* non-crystalline SiO2 with 4.1 surface OH groups per square nanometer, reaction O-H* + Ru(EtCp)2 → O-Ru(EtCp)* + EtCpH (Ru(EtCp)2 = bis(ethylcyclopentadienyl)ruthenium) at a full inhibitor layer of benzotriazole (bound by benzotriazole + OH* → C6H4N3* + H2O; 2.1 per nm²), 1.45 nm² surface unit cell: rev-vdW-DF2//r2SCAN+rVV10 (remark: not checked against measurements; one patch of a glass that a learned potential made; the slab has a lower form) adsorbed-product state energy with respect to the isolated reactants 0.67 eV
* clean Si(001)-(2×1) under −3.0% biaxial strain, reaction Pb (adatom) + Si (top layer) → Pb (top layer) + Si (adatom) (an adatom's exchange into the top layer), surface cell area 2.22 nm²: HSE06-D3(BJ)//r2SCAN+rVV10 (remark: not checked against measurements) reaction energy ΔE 0.46 eV
* the reaction cyclo[CH(Si)CHCHCHCH]* → (Cp)* + Si* on Si-terminated Mo3Si(110): RPBE//rev-vdW-DF2 (remark: not checked against measurements) ΔE of reaction with adsorbates at infinite separation -0.07 eV
* *OBO → *BO + *O over Mo(110): optB88-vdW//rev-vdW-DF2 (remark: not checked against measurements) ΔE of reaction with adsorbates at infinite separation -0.56 eV
* dissociation of adsorbed CH3CHC into adsorbed CH2CHC and H on the Ni/Si-terminated NiSi(111) surface: optB88-vdW//rev-vdW-DF2 (remark: not checked against measurements) ΔE of reaction with adsorbates at infinite separation -0.06 eV
* the reaction Ti(CH3NCH2)* → Ti* + CH3NCH2* on Al-terminated γ-TiAl(110): optB88-vdW//rev-vdW-DF2 (remark: this method puts whole depositions too far uphill) ΔE of reaction with adsorbates at infinite separation 1.06 eV
* the reaction CH3NC(CH3)NCH2* + O* → CH3NC(CH3)NCH* + OH* on Ir(111): rev-vdW-DF2 (remark: not checked against measurements) ΔE of reaction with adsorbates at infinite separation 0.38 eV
* *CH3CHCH2 → *CH3CHCH + *H over Ru(0001): rev-vdW-DF2 (remark: not checked against measurements) ΔE of reaction with adsorbates at infinite separation -0.37 eV
* non-crystalline HfO2 with 6.7 surface OH groups per square nanometer, reaction OH* + EtOH → OEt* + H2O (EtOH = ethanol), 1.19 nm² surface unit cell: r2SCAN+rVV10 (remark: not checked against measurements; one patch of a glass that a learned potential made) adsorbed-product state energy with respect to the isolated reactants -1.04 eV, reaction energy to the fully separated products, referenced to the separated reactants -0.07 eV, gaseous product desorption energy 0.97 eV
* the reaction CH3NH* → CH3* + NH* on Ni(111): optB88-vdW//rev-vdW-DF2 (remark: not checked against measurements) ΔE of reaction with adsorbates at infinite separation -0.35 eV
* reaction Mo((CH3)3CN)2* → Mo((CH3)3CN)* + (CH3)3CN* on Si-terminated hexagonal MoSi2(10-11): r2SCAN+rVV10//rev-vdW-DF2 (remark: this method puts whole depositions too far uphill) ΔE of reaction with adsorbates at infinite separation -0.44 eV
* bare W(110) slab, reaction imidazole → N2C3H3* + H* (by N-H scission), 1.13 nm² surface unit cell: optB88-vdW//r2SCAN+rVV10 (remark: not checked against measurements) adsorbed-product state energy with respect to the isolated reactants (with annealing of the surface) -2.53 eV
* the reaction EtCpH* → (EtCp)* + H* on Si-terminated CoSi2(111), EtCpH: 1-ethylcyclopentadiene: r2SCAN+rVV10//rev-vdW-DF2 (remark: not checked against measurements) ΔE of reaction with adsorbates at infinite separation -0.10 eV
* hydroxylated m-ZrO2(-111) slab carrying 4.5 bridging OH per nm², reaction O-H* + Ru(EtCp)2 → O-Ru(EtCp)* + EtCpH (Ru(EtCp)2 = bis(ethylcyclopentadienyl)ruthenium), 1.33 nm² surface unit cell: ωB97M-V//r2SCAN+rVV10 (remark: not checked against measurements) adsorbed-product state energy with respect to the isolated reactants 0.39 eV, reaction energy to the fully separated products, referenced to the separated reactants 2.15 eV, ΔE, separated reactants → separated products, annealed surface 1.31 eV, gaseous product desorption energy 1.76 eV
* migration of the cyclo[CCHCHCHCH] ligand from Rh(cyclo[CCHCHCHCH])(cod)* onto the Rh(111) surface, leaving Rh(cod)*, cod: 1,5-cyclooctadiene: RPBE//rev-vdW-DF2 (remark: this method puts whole depositions too far uphill) ΔE of reaction with adsorbates at infinite separation 0.36 eV
* conversion of cyclo[C(CH3)(SiCl)CHCHCHCH]* to cyclo[C(CH3)(Si)CHCHCHCH]* + Cl* over PtSi(011) (Si-terminated, axes chosen so that b < a < c): rev-vdW-DF2 (remark: not checked against measurements; the surface itself rearranges) ΔE of reaction with adsorbates at infinite separation -0.31 eV
* the reaction Ir(CH2CHCH)* → Ir* + CH2CHCH* on Si-terminated IrSi(011) (axes b < a < c): optB88-vdW//rev-vdW-DF2 (remark: this method puts whole depositions too far uphill) ΔE of reaction with adsorbates at infinite separation 0.18 eV
* MoNCl3* dissociation to MoCl3* and N* on β-Mo2N(001) (Mo/N termination): rev-vdW-DF2 (remark: this method puts whole depositions too far uphill) ΔE of reaction with adsorbates at infinite separation 0.42 eV
* Si(100)-(2×1) with H-Si-Si-H surface dimers (one H per dimer atom), reaction Si-H* + MoOF4 → Si-F* + MoHOF3, 1.18 nm² surface unit cell: HSE06-D3(BJ)//r2SCAN+rVV10 with a ωB97M-V cluster correction (remark: not checked against measurements) adsorbed-product state energy with respect to the isolated reactants -0.57 eV, reaction energy to the fully separated products, referenced to the separated reactants 0.00 eV, gaseous product desorption energy 0.57 eV
* dissociation of adsorbed CH3CH2CH into adsorbed CH3CH2C and H on the N/Ti-terminated TiN(100) surface: r2SCAN+rVV10//rev-vdW-DF2 (remark: not checked against measurements) ΔE of reaction with adsorbates at infinite separation 0.66 eV
* reaction Ru(PF3)3* → Ru(PF3)2* + PF3* on Ru/Si-terminated CsCl-type RuSi(110): RPBE//rev-vdW-DF2 (remark: this method puts whole depositions too far uphill) ΔE of reaction with adsorbates at infinite separation 0.04 eV
* Si2N2O in non-crystalline form, reaction Si-N + HF → Si-F + H-N of one molecule with one Si-N bond, one bond selected for low E_TS, r = 1.75 Å, CN(attacked Si) = 4 N, CN(leaving N) = 3 Si, θ(Si–N–Si) = 115° and 154° relative to the bond: rev-vdW-DF2 on r2SCAN+rVV10 geometries (remark: the same calculation in r2SCAN+rVV10 missed its lab check on reaction energies; a learned potential made the glass; the attacked bond doesn't fully break) E(product) − E(empty glass) − E(free molecule) -0.09 eV
* reaction TiCpCl2* → TiCpCl* + Cl* on Al-terminated Al3Ti(110): optB88-vdW//rev-vdW-DF2 (remark: this method puts whole depositions too far uphill) ΔE of reaction with adsorbates at infinite separation 0.24 eV
* amorphous SiO2 containing one OH for every six silicon atoms (simulated as Si36O75H6), reaction Si-O + H2 → Si-H + H-O of one molecule with one Si-O bond, for one representative 1.61 Å Si–O bond, attacked Si coordinated by 4 O, leaving O by 2 Si, Si–O–Si angle 157°: PBE0-D3(BJ) on r2SCAN+rVV10 geometries (remark: the same calculation in r2SCAN+rVV10 missed its lab check on reaction energies; the glass is a bond-switching model) E(product) − E(empty glass) − E(free molecule) 1.16 eV